Calculated properties

Q: What does HSE06 give for intermetallic Sc7TiMo2Al6 (C2)?
A: The calculated band gap Eg is 0.00 eV.

Task: estimate the N12 result for a neutral vanadium antisite on the Al site (next to 6 Al, 3 V and 3 W) in vanadium tungsten aluminum carbide (V3WAl2C2) (P3m1) (32-atom cell, from the pure elements) (remark: doubtful: it includes the strain energy of another functional's geometry).
Answer: E_f 0.80 eV

Task: estimate the PBEsol result for the intermetallic VMnFeGa(110) surface (F-43m) (4.0 Å film) (remark: doubtful).
Answer: electron work function 4.61 eV

Task: estimate the r²SCAN result for a Ni-for-Pb substitution in B1 PbSe (1 in 16).
Answer: M_tot per cell 2 μB and maximum spin magnetic moment on a single atom 1.403 μB

Task: estimate the rVV10 result for a 2D sheet of hafnium sulfide (HfS2) (R-3m) (2 layers).
Answer: ionization energy 6.52 eV

Task: estimate the HSE06 result for the (010) facet of calcium nickel phosphide (CaNi2P4) (Fddd) (9.2 Å film) (remark: doubtful: it includes the strain energy of another functional's geometry).
Answer: γ_surf 0.97 J m-2

Task: estimate the rMS-RPBEl result for Sr6TeSe2I6 (C2/m).
Answer: calculated band gap Eg 3.30 eV

Q: What does MACE-MPA-0 (machine-learned potential) give for the (110) surface of SrPt2In2 (C2/m) (12.1 Å film)?
A: The γ_surf is 0.76 J m-2.